1. clean cobalt (0001) surface, reaction MoO2Cl2 → MoOCl2* + O* at a full inhibitor layer of acetylacetone (enol) (bound by Hacac → C5H7O2* + ½ H2; 2.7 per nm²), at a gas pressure of 10 Pa, in a 1.47 nm² simulation cell: transition-state theory on rev-vdW-DF2//r²SCAN+rVV10 (remark: not checked against measurements; from a constrained structure, not a true saddle; the adsorbed precursor is ionized, so this holds only at about one per cell; the inhibitors move aside, over an unknown barrier; the product can fall back, so it assumes a further step that takes 1 s; the top may be a constrained point on the way into the layer; with estimated vibrations) log10 of the site-normalized net reaction rate in s⁻¹ at 250 °C, with competing channels neglected -9.4, log10 of the site-normalized net reaction rate in s⁻¹ at 400 °C, with competing channels neglected -10.3, log10 of the site-normalized net reaction rate in s⁻¹ at 550 °C, with competing channels neglected -10.8
2. wurtzite CoO(0001) with 5.7 bridging OH per nm² (a model of native cobalt oxide), reaction O-H* + MoO2Cl2 → O-MoO2Cl* + HCl at a full inhibitor layer of acetic acid (bound by AcOH + OH* → C2H3O2* + H2O; 5.7 per nm²), less one molecule per cell,, at a gas pressure of 10 Pa, in a 1.40 nm² simulation cell: transition-state theory on HSE06-D3(BJ)//r²SCAN+rVV10 (remark: not checked against measurements; a higher saddle may lie on the way; with estimated vibrations) log10 of the site-normalized net reaction rate in s⁻¹ at 250 °C, with competing channels neglected 4.2, log10 of the site-normalized net reaction rate in s⁻¹ at 400 °C, with competing channels neglected 4.2, log10 of the site-normalized net reaction rate in s⁻¹ at 550 °C, with competing channels neglected 4.1
3. clean ruthenium (0001) surface, reaction C6H6 → C6H5* + H* (by C-H scission), at a gas pressure of 10 Pa, in a 1.01 nm² simulation cell: transition-state theory on rev-vdW-DF2//r²SCAN+rVV10 (remark: this method missed its lab check on sticking probabilities; assumes that the H is carried off) log10 of the site-normalized net reaction rate in s⁻¹ at 150 °C, with competing channels neglected 4.1, log10 of the site-normalized net reaction rate in s⁻¹ at 250 °C, with competing channels neglected 4.4, log10 of the site-normalized net reaction rate in s⁻¹ at 350 °C, with competing channels neglected 4.4, log10 of the site-normalized net reaction rate in s⁻¹ at 450 °C, with competing channels neglected 4.3
4. amorphous HfO₂ with 6.7 OH/nm², reaction C4H9S* + H2O → BuSH + OH* at a full inhibitor layer of butanethiol (bound by BuSH + OH* → C4H9S* + H2O; 3.3 per nm²), at a gas pressure of 10 Pa, in a 1.19 nm² simulation cell: transition-state theory on HSE06-D3(BJ)//r²SCAN+rVV10 (remark: r2SCAN+rVV10 missed its lab check on layers' densities and losses; an upper limit; from a constrained structure, not a true saddle; one patch of a glass that a learned potential made; with estimated vibrations) log10 of the site-normalized net reaction rate in s⁻¹ at 150 °C, with competing channels neglected -2.4, log10 of the site-normalized net reaction rate in s⁻¹ at 250 °C, with competing channels neglected -1.3, log10 of the site-normalized net reaction rate in s⁻¹ at 350 °C, with competing channels neglected -0.6, log10 of the site-normalized net reaction rate in s⁻¹ at 450 °C, with competing channels neglected 0.0